crystal & symmetry & system & theory & remark & result \\
\hline
Pd₁₄ZnAs & No. 38 & neutral point defect V_Pd (site 6 of 7), simulation box of 32 atoms & OFR2 & - & density of states within about 0.4 eV of the Fermi level 1.147 states/eV per atom \\
CaLaGaSi & Amm2 & neutral Ca vacancy, 28-atom cell & hybrid DFT (HSE06) & - & density of states within about 0.4 eV of the Fermi level 0.381 states/eV per atom \\
Hf₃Zr₂CN₄ & No. 12 & - & hybrid DFT (HSE06) & - & density of states within about 0.4 eV of the Fermi level 0.234 states/eV per atom \\
LiCo2O4 & Fd-3m & - & r2SCAN+rVV10 & - & density of states within about 0.4 eV of the Fermi level 0.654 states/eV per atom; spin polarisation near the Fermi level -75.60 %; largest spin moment on one atom 0.379 μB \\
Ta₄MoS₃Se₇ & No. 8 & point defect Sb_S (site 1 of 3), 1 out of 9 & vdW-DF-cx & - & density of states within about 0.4 eV of the Fermi level 0.550 states/eV per atom \\
Sn₄S₅Te₃ & No. 156 & point defect Cl_S (site 4 of 5), 1 out of 15 & HSE06+D3(BJ) & - & density of states within about 0.4 eV of the Fermi level 0.251 states/eV per atom \\
Sn₂Si₅C₆Ge & No. 1 & - & DFT (PBEsol) & - & density of states within about 0.4 eV of the Fermi level 0.097 states/eV per atom \\
La₂Pt₃IrSn₄ & No. 21 & neutral point defect V_La, simulation box of 30 atoms & MGGAC & - & density of states within about 0.4 eV of the Fermi level 0.533 states/eV per atom \\
ZrZn₃ & No. 194 & point defect Sc_Zr, 1 out of 6 & EV93 & - & density of states within about 0.4 eV of the Fermi level 0.406 states/eV per atom \\
Y₂CdGe₂ & No. 127 & point defect Ga_Ge, 1 out of 12 & hybrid DFT (HSE06) & - & density of states within about 0.4 eV of the Fermi level 0.265 states/eV per atom \\
Sn2Si4C3Ge3 & Pm & neutral Si-on-Sn antisite (next to 1 C), 24-atom cell & DFT (PBEsol) & - & density of states within about 0.4 eV of the Fermi level 0.254 states/eV per atom \\
B1 HfN & - & point defect Pd_Hf, 1 out of 16 & r2SCAN+SOC & - & density of states within about 0.4 eV of the Fermi level 0.280 states/eV per atom \\
Sr₂TaNb₄O₉ & No. 123 & point defect C_O (next to 2 Ta), 1 out of 18 & HSE03 & - & density of states within about 0.4 eV of the Fermi level 0.132 states/eV per atom \\
TiIr(010) surface & No. 63 & slab thickness = 8.2 Å & r2SCAN+SOC & doubtful: the cells may differ in a second way, such as a distortion that only some of them made, so their differences needn't come from the stated change & density of states within about 0.4 eV of the Fermi level 0.906 states/eV per atom \\
Ti₂CrTa₃C₆ & No. 2 & point defect N_C (next to 2 Cr, 3 Ta and 1 Ti), 1 out of 12 & DFT (PBEsol) & - & density of states within about 0.4 eV of the Fermi level 0.357 states/eV per atom; spin polarisation near the Fermi level 4.44 %; net spin moment of the cell 3.174 μB; largest spin moment on one atom 1.501 μB \\
Y₄RuIr₂ & No. 166 & neutral point defect Y_Ru, simulation box of 28 atoms & hybrid DFT (HSE06) & - & density of states within about 0.4 eV of the Fermi level 0.497 states/eV per atom \\
Fe₅Al & No. 123 & point defect In_Al, 1 out of 4 & DFT (r2SCAN) & doubtful: it relaxed to a cell whose proportions differ from the given one's by over 8% & density of states within about 0.4 eV of the Fermi level 0.616 states/eV per atom; spin polarisation near the Fermi level -49.81 %; net spin moment of the cell 51.64 μB; largest spin moment on one atom 2.888 μB \\
monoclinic WP₂ & - & - & DFT (LDA) & - & density of states within about 0.4 eV of the Fermi level 0.325 states/eV per atom \\
Ba₈Sr₆Ir & No. 148 & - & OFR2 & - & density of states within about 0.4 eV of the Fermi level 1.331 states/eV per atom \\
Fe3Co5Pd2 & P3m1 & Al substituting for Fe (site 3 of 3), 16.7% Al & DFT (LDA) & - & density of states within about 0.4 eV of the Fermi level 1.351 states/eV per atom; spin polarisation near the Fermi level -39.05 %; net spin moment of the cell 29.66 μB; largest spin moment on one atom 2.635 μB \\
MgGa₃ & No. 139 & point defect Li_Ga (site 1 of 2), with 16.7% lithium & optB88-vdW & - & density of states within about 0.4 eV of the Fermi level 0.353 states/eV per atom \\
BaPd2GeAs & I4/mmm & neutral Pd vacancy (5-fold site), 30-atom cell & DFT (PBEsol) & - & density of states within about 0.4 eV of the Fermi level 0.471 states/eV per atom \\
Y₄TeSe₂ & No. 166 & - & BLYP & - & density of states within about 0.4 eV of the Fermi level 0.672 states/eV per atom \\
Co7Cu3 & P-6m2 & Ag substituting for Cu (site 2 of 2), 16.7% Ag & DFT (PBEsol) & - & density of states within about 0.4 eV of the Fermi level 0.989 states/eV per atom; spin polarisation near the Fermi level -56.42 %; net spin moment of the cell 22.08 μB; largest spin moment on one atom 1.646 μB \\